First-principles data

formula & symmetry & functional & result \\
\hline
C$_{8}$H$_{19}$NO$_{8}$ & P-1 & r2SCAN+rVV10 & Bader partial charge averaged over C sites 0.63 e; Bader partial charge averaged over H sites 0.32 e; Bader partial charge averaged over O sites -1.25 e; Bader partial charge averaged over N sites -1.09 e \\
RhPt$_{6}$Ga & Fmmm & DFT (r2SCAN) & Bader partial charge averaged over Rh sites 0.14 e; Bader partial charge averaged over Pt sites -0.18 e; Bader partial charge averaged over Ga sites 0.96 e \\
TiIr$_{6}$Zn$_{5}$ & Cmmm & DFT (r2SCAN) & Bader partial charge averaged over Ti sites 1.65 e; Bader partial charge averaged over Ir sites -0.77 e; Bader partial charge averaged over Zn sites 0.59 e \\
Cs$_{2}$Rb$_{3}$PuO$_{6}$ & C2/m & r2SCAN+U & Bader partial charge averaged over Cs sites 0.83 e; Bader partial charge averaged over Rb sites 0.84 e; Bader partial charge averaged over Pu sites 2.70 e; Bader partial charge averaged over O sites -1.14 e \\
GeSi64 & P-43m & DFT (r2SCAN) & Bader partial charge averaged over Ge sites 0.14 e; Bader partial charge averaged over Si sites 0.00 e \\
V6FeAl & Pm-3 & DFT (r2SCAN) & Bader partial charge averaged over V sites 0.29 e; Bader partial charge averaged over Fe sites -1.37 e; Bader partial charge averaged over Al sites -0.38 e \\
LiTlPdO4 & Imma & DFT (r2SCAN) & Bader partial charge averaged over Li sites 0.92 e; Bader partial charge averaged over Tl sites 1.57 e; Bader partial charge averaged over Pd sites 1.49 e; Bader partial charge averaged over O sites -0.99 e \\
Cs2TlMoF6 & Fm-3m & r2SCAN+U & Bader partial charge averaged over Cs sites 0.92 e; Bader partial charge averaged over Tl sites 0.89 e; Bader partial charge averaged over Mo sites 2.14 e; Bader partial charge averaged over F sites -0.81 e \\
Na$_{2}$MnRh$_{2}$Se$_{6}$ & C2/m & DFT (r2SCAN) & Bader partial charge averaged over Na sites 0.86 e; Bader partial charge averaged over Mn sites 1.18 e; Bader partial charge averaged over Rh sites 0.39 e; Bader partial charge averaged over Se sites -0.61 e \\
V$_{2}$CoAl & I4/mmm & DFT (r2SCAN) & Bader partial charge averaged over V sites 0.31 e; Bader partial charge averaged over Co sites -1.65 e; Bader partial charge averaged over Al sites 1.03 e \\
Sc$_{3}$PdSn$_{3}$ & C2/m & DFT (r2SCAN) & Bader partial charge averaged over Sc sites 1.49 e; Bader partial charge averaged over Pd sites -1.22 e; Bader partial charge averaged over Sn sites -1.08 e \\
C$_{18}$H$_{10}$Cl$_{8}$CuF$_{4}$N$_{2}$S$_{2}$ & P-1 & r2SCAN+rVV10 & Bader partial charge averaged over F sites -0.68 e \\
AgCrTaS$_{4}$ & Imma & DFT (r2SCAN) & Bader partial charge averaged over Ag sites 0.48 e; Bader partial charge averaged over Cr sites 1.38 e; Bader partial charge averaged over Ta sites 2.07 e; Bader partial charge averaged over S sites -0.98 e \\
PbSn(PO4)2 & P21/c & DFT (r2SCAN) & Bader partial charge averaged over Pb sites 1.56 e; Bader partial charge averaged over Sn sites 2.74 e; Bader partial charge averaged over P sites 3.89 e; Bader partial charge averaged over O sites -1.51 e \\
K$_{4}$MnMo$_{4}$O$_{15}$ & P-3 & r2SCAN+U & Bader partial charge averaged over K sites 0.88 e; Bader partial charge averaged over Mn sites 1.62 e; Bader partial charge averaged over Mo sites 2.76 e; Bader partial charge averaged over O sites -1.08 e \\
Ta$_{4}$SiC$_{2}$ & Cmcm & DFT (r2SCAN) & Bader partial charge averaged over Ta sites 1.34 e; Bader partial charge averaged over Si sites -1.35 e; Bader partial charge averaged over C sites -2.01 e \\